WMoSe2Te2 [P-6m2], neutral Se vacancy, 24-atom cell, from the pure elements by rev-vdW-DF2 => E_form 3.66 eV
tetragonal In3GaAs2Sb2 [P-4m2], neutral indium-site vacancy (next to 4 As), supercell size: 32 atoms, reference: pure elements by DFT (PBE) => E_form 2.81 eV
periclase (MgO), neutral oxygen-site vacancy, 54-atom host supercell, O-rich regime by revTPSS (remark: doubtful: it includes the strain energy of another functional's geometry) => E_form 6.92 eV
trigonal In3Al3P2Sb4 [P3m1], neutral phosphorus-site vacancy (next to 4 Al), supercell size: 36 atoms, reference: pure elements by DFT (PBE) (remark: doubtful) => E_form 2.77 eV
rhombohedral KLuF4 [R-3m], neutral lutetium-site vacancy, supercell size: 24 atoms, reference: pure elements by PET-OMat-S+D3(BJ) (machine-learned potential) => E_form 17.36 eV
rutile-type SiO2, neutral silicon-site vacancy, 24-atom host supercell, Si-rich regime by DFT (PBE) (remark: doubtful: it includes the strain energy of another functional's geometry) => E_form 13.07 eV
monoclinic TiNbAl6 [C2/m], neutral interstitial hydrogen, supercell size: 24 atoms, reference: pure elements by DFT (PBE) (remark: doubtful: it includes the strain energy of another functional's geometry) => E_form 0.26 eV
orthorhombic Sr4Au4AsPBi2 [Imm2], neutral bismuth-site vacancy, supercell size: 24 atoms, reference: pure elements by r2SCAN meta-GGA (remark: doubtful: it includes the strain energy of another functional's geometry) => E_form 0.94 eV
monoclinic Ta3V [P2/m], neutral vanadium antisite on the tantalum site (14-fold site), -0.8% biaxial strain in the (001) plane (cubic {211}), 32-atom supercell, Ta-rich conditions by DFT (PBEsol) => E_form -0.22 eV
hexagonal LaCeCl6 [P-6], neutral lanthanum self-interstitial, supercell size: 24 atoms, reference: pure elements by PET-OMat-S (machine-learned potential) => E_form 0.51 eV
GaAlAsSb [R3m], neutral Al-on-Ga antisite, 28-atom cell, from the pure elements by DFT (PBEsol) => E_form -0.16 eV
rock-salt YSe [Fm-3m], neutral yttrium-site vacancy, 32-atom host supercell, Y-rich regime by PET-MAD-S 1.6 (machine-learned potential) => E_form 0.71 eV